Ba3Ru2O9 [R-3c]; DFT (r2SCAN); average partial charge on barium by Bader partitioning 1.64 e; average partial charge on ruthenium by Bader partitioning 2.15 e; average partial charge on oxygen by Bader partitioning -1.03 e
MgAg2Zn [Imm2]; DFT (r2SCAN); interband contribution to ε2 at 3 eV 5.9; interband contribution to ε2 at 5 eV 2.4
VW2Cr [P4/mmm]; DFT (r2SCAN); interband contribution to ε2 at 0.5 eV 28; interband contribution to ε2 at 0.75 eV 37; interband contribution to ε2 at 1 eV 42; interband contribution to ε2 at 1.25 eV 39; interband contribution to ε2 at 1.5 eV 31; interband contribution to ε2 at 2 eV 25
LiTl2SrI5 [Cmc21]; r²SCAN+rVV10; volume 38.3 Å^3/atom
ScNi [Cmcm]; DFT (r2SCAN); DOS(EF) 0.72 per eV per atom
SnTcBr6 [C2/m]; r²SCAN+rVV10; ΔEf -0.63 eV per atom
Na2DyTmS4 [P2/m]; hybrid DFT (HSE06) (remark: 4f levels left out); calculated Eg^dir 3.22 eV
Bi2MgMnO6 [R3]; r²SCAN+U shifted to the HSE06 gap; refractive index for 589 nm light polarised normal to the c axis 2.63; c-axis refractive index at 589 nm 2.55
La3HfBi5 [P63/mcm]; r²SCAN+rVV10; Hf–Bi nearest-neighbor distance 3.01 Å; minimum Bi–Bi interatomic distance 3.25 Å; La–Bi nearest-neighbor distance 3.31 Å
Ca3Sn2Si4O14 [C2/c]; hybrid DFT (HSE06); calculated Eg^dir 4.35 eV; calculated electronic band gap Eg with SOC included 4.35 eV; calculated SOC-corrected minimum direct gap 4.35 eV
C2H4ClF6OSb [P21/c]; r²SCAN+rVV10; H–C nearest-neighbor distance 1.08 Å; C–O nearest-neighbor distance 1.25 Å; C–Cl nearest-neighbor distance 1.65 Å; Sb–F nearest-neighbor distance 1.89 Å
SrAu2Ge2 [I4/mmm]; DFT (r2SCAN); zz component of the Sr electric-field-gradient tensor in its principal axis system -0.59 ×10²¹ V/m²; asymmetry parameter η of the Sr EFG tensor 0.00; Sr quadrupolar coupling constant CQ (absolute value) 4.36 MHz; highest NQR transition frequency for Sr 0.726 MHz; zz component of the Ge electric-field-gradient tensor in its principal axis system 3.67 ×10²¹ V/m²; asymmetry parameter η of the Ge EFG tensor 0.00
AgInBi2 [P4/mmm]; r²SCAN+rVV10; reflectance (λ = 450 nm) 73 %; reflectance (λ = 550 nm) 70 %; reflectance (λ = 633 nm) 69 %; reflectance (λ = 650 nm) 68 %
SrSc2Ir9 [R-3m]; DFT (r2SCAN); plasma frequency 3.12 eV; RMS Fermi velocity 2.50 ×10⁵ m/s; electrical resistivity times electron MFP 13.8 ×10⁻¹⁶ Ω m²; ħω_p,min 3.08 eV; maximum Drude plasma frequency 3.13 eV; resistivity–mean free path product along the best axis 13.6 ×10⁻¹⁶ Ω m²
RaPbSi2O6 [Cmcm]; hybrid DFT (HSE06); calculated Eg^dir 5.52 eV; calculated electronic band gap Eg with SOC included 4.87 eV; calculated SOC-corrected minimum direct gap 5.27 eV
AgCu6VMo5O24 [P1]; DFT (r2SCAN); electron effective mass in a direction tilted 8 degrees from the a axis 24 m_0
PdCuSi [P4/nmm]; DFT (r2SCAN); Pd 4d orbital occupancy per atom 9.3; band center ε_4d − EF of occupied Pd states -4.25 eV; Cu 3d orbital occupancy per atom 9.7; band center ε_3d − EF of occupied Cu states -4.18 eV; Si 3p orbital occupancy per atom 3.1; band center ε_3p − EF of occupied Si states -4.68 eV
K2PtI6 [P4/mnc]; r²SCAN+rVV10 shifted to the HSE06 gap; refractive index for 589 nm light polarised normal to the c axis 3.29; c-axis refractive index at 589 nm 3.35
SrAg(SO4)2 [P-1]; DFT (r2SCAN); elastic tensor component C11 126 GPa; elastic tensor component C12 46.6 GPa; elastic tensor component C13 45.1 GPa; elastic tensor component C22 84.0 GPa; elastic tensor component C23 40.2 GPa; elastic tensor component C33 70.8 GPa
BiCrTe2 [R-3m]; r²SCAN+rVV10; volume 29.4 Å^3/atom
CaMg4Ga [Pmma]; DFT (r2SCAN); plasma frequency 3.96 eV; RMS Fermi velocity 6.51 ×10⁵ m/s; electrical resistivity times electron MFP 21.6 ×10⁻¹⁶ Ω m²; ħω_p,min 3.24 eV; maximum Drude plasma frequency 4.61 eV; resistivity–mean free path product along the best axis 16.7 ×10⁻¹⁶ Ω m²
Y4PS3 [Pm-3m]; DFT (r2SCAN); real part ε1 of the complex permittivity for 633 nm light -3.6; imaginary part of the dielectric function at 633 nm 1.4
Ag3MoI2Cl6 [C2/m]; r²SCAN+U+rVV10; total magnetic moment per atom 0.08 μ_B/atom
Cs2Am3O6 [C2/m]; DFT (r2SCAN); ΔEf -2.69 eV per atom
CsHgPaBr6 [P-31c]; r²SCAN+rVV10; average partial charge on cesium by Bader partitioning 0.89 e; average partial charge on mercury by Bader partitioning 0.04 e; average partial charge on protactinium by Bader partitioning 2.41 e; average partial charge on bromine by Bader partitioning -0.56 e
V2Rh3Ir3 [Pmmm], Ir-193 Moessbauer spectrometry; DFT (r2SCAN); ⟨δ⟩ relative to Ir metal 0.98 mm/s
AuSnTe4 [P2/m]; r²SCAN+rVV10; volume 32.0 Å^3/atom
ScZrAu2Ga2 [P-6m2]; DFT (r2SCAN) (remark: metallic, and in good metals electrons carry most of the heat); B/G ratio 2.23; longitudinal acoustic velocity 4.41 km s⁻¹; transverse wave speed cT 2.34 km s⁻¹; mean acoustic wave velocity 2.61 km s⁻¹; θD 295 K; amorphous limit of the lattice thermal conductivity 0.73 W/mK
Hf2InAl [P4/mmm]; DFT (r2SCAN); interband contribution to ε2 at 3 eV 14; interband contribution to ε2 at 5 eV 11
YIrPtGe2 [P4/nmm]; DFT (r2SCAN); ħω_p (intraband, unscreened) 4.23 eV; minimum principal-axis bare plasma energy ħω_p,min 2.75 eV; ħω of the lowest plasmon 18.40 eV; negative of the ratio of the real to the imaginary part of the permittivity at 633 nm 0.12; total solar absorptance of an opaque surface 46 %; visible light transmittance of a 10 nm film 32 %
SrMgIn [Pnma]; DFT (r2SCAN); ΔEf -0.42 eV per atom
Yb(CH3ON)2(HCO2)3 [C2]; hybrid DFT (HSE06); calculated VBM–CBM gap 4.45 eV